Within r2SCAN+rVV10, CuAsSe (Pbcn) is found to have an E_f of -0.16 eV/atom. InAl2SbAs2 (Cmc21) was studied in r2SCAN+rVV10, where its E_f equals -0.41 eV/atom. BaAc2O4 (R-3m) was studied in r²SCAN, where its E_f equals -3.36 eV/atom. Nb2AuC (R-3m) was studied in r²SCAN, where its E_f equals -0.45 eV/atom. BaLaPd2 (Pmmn) was studied in r²SCAN, where its E_f equals -0.71 eV/atom. L12 Fe3Pt was studied in r²SCAN, where its E_f equals -0.15 eV/atom. Zr3Au4Sn4 (Immm) was studied in r²SCAN, where its E_f equals -0.29 eV/atom. Within r²SCAN, Gd2Si2O7 (C2/m) is found to have an E_f of -3.44 eV/atom. Within r²SCAN, Sr3Sc2Si3O12 (Ia-3d) is found to have an E_f of -3.42 eV/atom. Sc2FeRh (Fm-3m) was studied in r²SCAN, where its E_f equals -0.46 eV/atom. Within r²SCAN, Na3CuTe2 (Ibam) is found to have an E_f of -0.75 eV/atom. KNbN2 (P41212) was studied in LAK, where its E_f equals -1.07 eV/atom.